DFT results

Calculations on CoPt<sub>2</sub>Ni (#65) (ε<sub>biax</sub> = +2% in the (010) plane, all other strains zero) with PBE yield a density of states within about 0.2 eV of the Fermi level of 1.344 states/eV per atom, a mean Fermi velocity of 2.792 10⁵ m/s, a spin polarisation near the Fermi level of -68.25 %, a largest spin moment on one atom of 2.005 μB, an energy relative to the unstrained cell of 15.97 meV/atom and a mean in-plane stress, positive in tension of 8.893 GPa. With LAK, we obtain for W4NS (I-4m2) a density of states within about 0.2 eV of the Fermi level of 0.746 states/eV per atom. With PBE, we obtain for BaPdZnAs<sub>2</sub> (#12) (ε<sub>biax</sub> = +2.4% in the (001) plane, all other strains zero) a theoretical band gap of 0.0 eV. Calculations on Y<sub>2</sub>Ga<sub>2</sub>AlN<sub>5</sub> (#119) with PET-OMAD-S (machine-learned potential) yield an elastic constant C44 of 20.33 GPa. Calculations on NaLiAsPN<sub>4</sub> (#82) with HSE06@PBE yield a theoretical smallest direct gap of 5.956 eV. Calculations on InGaAlP<sub>3</sub> (#8) with PBE yield a formation energy of -0.4 eV per atom. Calculations on MnFe2Ni9 (P-3m1) (+0.75% uniaxial strain along [1-100]) with PBEsol yield a theoretical band gap of 0.0 eV. With MS2, we obtain for gallium(III) phosphide (#194) a density of states within about 0.2 eV of the Fermi level of 0.347 states/eV per atom and an energy relative to the R-3m structure of 313.0 meV/atom.